Computed values

Calculations on trigonal Tl3In5Te4 (P3m1) with PBEsol yield a near-Fermi-level density of states (DOS, window half-width ≈ 0.4 eV) of 0.238 states/eV per atom and a ΔH_mix relative to In2Te (P-3m1) and Tl2Te (P-3m1) of 6.890 meV per atom.

With mTASK, we obtain for tetragonal Na6S2O9 (I4/mmm) a median energy of optical excitations of 16.27 eV.

Calculations on B1 americium phosphide(001) (11.2 Å thick) with r2SCAN yield a total magnetic moment per atom of 3.00 μB/atom.

With r²SCAN+D3(BJ), we obtain for a Hf-on-Ti substitution in 1T-titanium diselenide (1 out of 9) a near-Fermi-level density of states (DOS, window half-width ≈ 0.4 eV) of 0.270 states/eV per atom.

Calculations on a sheet of AlOCl (Pca21) (1 layer) with HSE12s yield an electron affinity of 3.28 eV.

Calculations on orthorhombic BaCa3Ge2(110) (Pmc21) (8.6 Å thick) with PBEsol yield an ionization potential (IP) of 2.45 eV.

Calculations on orthorhombic K2LiGaAs2(110) (Cmce) (9.6 Å thick) with PBEsol yield a calculated minimum vertical band gap of 1.011 eV.

With r2SCAN, we obtain for rhombohedral Bi2AsS(11-20) (R-3m) (8.0 Å thick) a surface energy γ of 0.27 J/m2.

With SevenNet-l3i5 (machine-learned potential), we obtain for La4B2O5 (C2/m) a volume per atom of 14.5 Å³ per atom.

With r2SCAN, we obtain for a neutral Ru vacancy in RuNi6Zn (P4/mmm) (32-atom cell, from the pure elements) (remark: doubtful: the cells may be in different spin or electronic states, so their differences needn't come from the stated change) a formation enthalpy of -0.32 eV.

With PBEsol, we obtain for orthorhombic Hf3TiZn (Cmcm) (remark: doubtful: it relaxed to a cell whose proportions differ from the given one's by over 8%) a near-Fermi-level density of states (DOS, window half-width ≈ 0.4 eV) of 1.090 states/eV per atom and a ΔH_mix relative to Ti4Zn (I4/mmm) and Hf4Zn (I4/mmm) of 19.20 meV per atom.

With r2SCAN, we obtain for P substituting for Ge (site 2 of 7) in SnGe11 (R3) (1 in 44) a near-Fermi-level density of states (DOS, window half-width ≈ 0.4 eV) of 0.156 states/eV per atom.

With r²SCANh, we obtain for GeGa4Se7 (Pc) a calculated max. energy gap near EF of 2.612 eV and a calculated energy gap between occupied and unoccupied states of 2.612 eV.

Calculations on a neutral Th monovacancy in trigonal ThPtAl (P31m) (54-site supercell) with PBEsol yield a near-Fermi-level density of states (DOS, window half-width ≈ 0.4 eV) of 0.540 states/eV per atom.

With HSE06, we obtain for orthorhombic Rb2GeAs2 (Ibam) a lattice constant a of 7.364 Å, a b-axis lattice constant of 13.96 Å and a c lattice constant of 6.626 Å.

Calculations on a neutral Sb vacancy (next to 3 S and 3 Se) in Sb4S3Se3 (P21/m) (40-atom cell, from the pure elements) with r²SCAN+rVV10 (remark: doubtful: it includes the strain energy of another functional's geometry) yield a formation enthalpy of 2.80 eV.

Calculations on Zr2VSe6 (C2/m) with vdW-DF2 yield an enthalpy of formation of -1.09 eV/atom.

Calculations on trigonal InGaTe (P3m1) with PBEsol (remark: without LO-TO splitting) yield an ω_max(Γ) of 138 cm^-1.

With PBEsol, we obtain for monoclinic Cr4CoIr3C2 (Cm) (remark: doubtful) a largest single-site spin moment (m_max) of 0.412 Bohr magnetons.

Calculations on orthorhombic GaAl2As3(110) (Cmc21) (12.0 Å thick) with r2SCAN yield an ionization potential (IP) of 5.56 eV.

Calculations on AuInSn (P42/mmc) with PBEsol yield a near-Fermi-level density of states (DOS, window half-width ≈ 0.4 eV) of 0.339 states/eV per atom.

Calculations on hexagonal LaIrSn(10-10) (P-62m) (19.3 Å thick) with r2SCAN yield an average nearest-neighbor distance of 2.874 Å, an extent of the slab's atomic coordinates along the surface normal of 18.11 Å and a minimum interatomic distance of 2.693 Å.

With r2SCAN, we obtain for a Cu-on-Ga substitution (3-fold site) in tetragonal iron trigallide (FeGa3) (P42/mnm) (1 out of 24) (remark: doubtful) a lattice constant a of 6.166 Å, a c lattice constant of 6.561 Å, an avg. dopant–NN distance (3 neighbors) of 2.516 Å and a ΔV_atom/V_atom of 0.385 %.

With LDA+U, we obtain for a Mn-on-Sn substitution in orthorhombic Sr3Sn2O7 (Cmcm) (1 out of 8) a total spin magnetic moment of the cell of 3 Bohr magnetons and a largest single-site spin moment (m_max) of 3.026 Bohr magnetons.

Calculations on a neutral Fe vacancy (next to 1 Co and 5 Fe) in Nb3Fe7CoAl (P3m1) (36-atom cell) with r²SCAN+rVV10 (remark: not the ground state) yield a near-Fermi-level density of states (DOS, window half-width ≈ 0.4 eV) of 0.802 states/eV per atom, a spin polarisation near the Fermi level of 13.06 %, a total spin magnetic moment of the cell of 45.88 Bohr magnetons and a largest single-site spin moment (m_max) of 2.615 Bohr magnetons.

Calculations on a neutral Cd monovacancy (site 2 of 5) in monoclinic MgCd5SeTe5 (Pm) (24-site supercell) with PBEsol yield a calculated max. energy gap near EF of 0.849 eV and a calculated energy gap between occupied and unoccupied states of 0.000 eV.

With HSE06, we obtain for a C-on-Se substitution in tetragonal Zr3Se2 (I4/mmm) (3.85% C-doped) a near-Fermi-level density of states (DOS, window half-width ≈ 0.4 eV) of 0.318 states/eV per atom.

Calculations on orthorhombic VNbO4 (Cmm2) with r2SCAN yield a near-Fermi-level density of states (DOS, window half-width ≈ 0.2 eV) of 0.401 states/eV per atom, a spin polarisation near the Fermi level of 82.61 % and a largest single-site spin moment (m_max) of 1.623 Bohr magnetons.

With PBEsol, we obtain for a neutral W monovacancy (site 1 of 2) in hexagonal W2Ru3Co3 (P-6m2) (24-site supercell) a near-Fermi-level density of states (DOS, window half-width ≈ 0.4 eV) of 1.206 states/eV per atom, a spin polarisation near the Fermi level of -3.97 %, a total spin magnetic moment of the cell of 3.034 Bohr magnetons and a largest single-site spin moment (m_max) of 0.502 Bohr magnetons.

With HSEsol, we obtain for monoclinic NbW3Mo6 (P21/m) a near-Fermi-level density of states (DOS, window half-width ≈ 0.4 eV) of 0.381 states/eV per atom.

Calculations on a Sc-on-Zr substitution in a sheet of Hf2ZrS4Se2 (1 out of 4) with r²SCAN+rVV10 (remark: doubtful) yield a work function Φ of 6.75 eV.

Calculations on a neutral Te vacancy (site 1 of 7) in Pb2Cd5Te7 (P1) (28-atom cell, from the pure elements) with TM (remark: doubtful: it includes the strain energy of another functional's geometry) yield a formation enthalpy of 2.05 eV.